First-principles data

- ordered In0.25Ga0.75 (I-42d): r2SCAN+rVV10 density 6.63 g/cm³, formation energy ΔEcp relative to the most competing phases 103 meV per atom, cohesive energy 2.83 eV per atom, density of states at the Fermi energy 0.36 per eV per atom